Simulation summary

r2SCAN gives AgGaP2S6 in C2 (remark: signs depend on the cell's orientation) a SHG coefficient d22 of -8.82 pm/V, a SHG coefficient d16 of 4.79 pm/V, a SHG coefficient d23 of 0.67 pm/V and a SHG coefficient d14 of -0.24 pm/V.
r2SCAN predicts that Ba2ScGaO5 in Imma (at 300 K) has a lattice thermal conductivity along the a axis within a single 100 nm grain of 3.2 W/m·K, a b-axis lattice thermal conductivity of a single 100 nm grain of 1.9 W/m·K and a phonon thermal conductivity in the c direction inside one 100 nm grain of 2.3 W/m·K.
r2SCAN predicts that La2(CN2)NCl in Cmmm (at T = 300 K) has a lattice thermal conductivity κ_L in the a direction of 2.4 W/m·K, a lattice thermal conductivity κ_l in the b direction of 2.6 W/m·K and a lattice thermal conductivity along [001] of 6.0 W/m·K.
r2SCAN predicts that BiMg2InO6 in R3 has a hole Fröhlich coupling constant of 3.6 and an electron Fröhlich coupling constant of 1.1.
r2SCAN predicts that La2MoSiO8 in P2_1/c has a specific heat at constant volume at 298 K of 0.415 J g⁻¹ K⁻¹.
r2SCAN predicts that CuCoSnS4 in Imma (at T = 300 K) has a lattice thermal conductivity κ_L of 7.5 W/m·K, an isotopically pure lattice thermal conductivity of 7.6 W/m·K, a polycrystalline lattice thermal conductivity (100 nm grain size) of 3.5 W/m·K, a lattice component of thermal diffusivity of 3.6 mm²/s, a volumetric heat capacity at constant volume of 2.07 MJ/(m³ K) and a heat-capacity-weighted anharmonic linewidth-to-frequency ratio in percent of 1.7.
r2SCAN+rVV10 predicts that Pd3V2S8 in P-3m1 has a Pd-projected ⟨ω_ph⟩ of 135 cm⁻¹, a V-projected ⟨ω_ph⟩ of 320 cm⁻¹ and a S-projected ⟨ω_ph⟩ of 264 cm⁻¹.
r2SCAN gives TbAsSe in Pnma (at 600 K) a median group velocity of heat-carrying phonons along the direction of highest thermal conductivity of 1.6 km s⁻¹ and a median τ of heat-carrying phonons along the κ_max direction of 4.4 ps.
r2SCAN predicts that chalcopyrite-type LiPN2 (remark: without LO-TO splitting) has a highest optical phonon frequency at Γ of 1061 cm⁻¹.
r2SCAN+U gives nickel orthotellurate in R3 an average on-site force constant of Ni of 200 N/m, an average on-site force constant of Te of 696 N/m and an average on-site force constant of O of 230 N/m.
r2SCAN gives Li2SrSnS4 in I-42m a closest Sn–S contact distance of 2.39 angstrom, a closest Li–S contact distance of 2.48 angstrom and a closest Sr–S contact distance of 3.09 angstrom.
r2SCAN+rVV10 and r2SCAN gives (H3O)Al(H5O2)F5·2H2O in Pc an energy-harvesting figure of merit FOM_max of 0.44 GPa.
r2SCAN predicts that La2O2(O2) in Amm2 has an electron–LO-phonon coupling constant α_e of 2.61, an electron polaron stabilization energy of 155 meV, a polaron effective mass m*_p (electron) of 1.4 m_e, a hole Fröhlich parameter α_h of 3.47, a polaronic binding energy of a hole of 209 meV and a polaron effective mass m_p* (holes) of 3.2 m_e.
r2SCAN predicts that Zr3O3N2 in Cmcm (at T = 300 K) has a frequency at 50% cumulative lattice thermal conductivity of 70 cm⁻¹ and a frequency at 90% cumulative lattice thermal conductivity of 211 cm⁻¹.
r2SCAN gives Sr4Zr4O11 in P1 (remark: signs depend on the cell's orientation) a piezoelectric stress coefficient e11 of 0.21 C m⁻², a piezoelectric stress coefficient e12 of 0.29 C m⁻², a piezoelectric stress coefficient e13 of -0.02 C m⁻², a piezoelectric stress coefficient e14 of 0.01 C m⁻², a piezoelectric stress coefficient e15 of -0.29 C m⁻² and a piezoelectric stress coefficient e16 of 0.32 C m⁻².
r2SCAN gives CdZnTe2 in P-4m2 an electron-phonon contribution to the band gap temperature coefficient at 300 K (fixed lattice) of -0.28 meV/K, a zero-point vibrational correction to the bandgap without lattice expansion of -32 meV and a vibrational correction to the static bandgap at 300 K without lattice expansion of -99 meV.